DFT results

## triclinic Fe3 Li2 O5 [P1, #1], element: Fe
r2SCAN, calibrated results
isomer shift of ⁵⁷Fe: 0.65 mm/s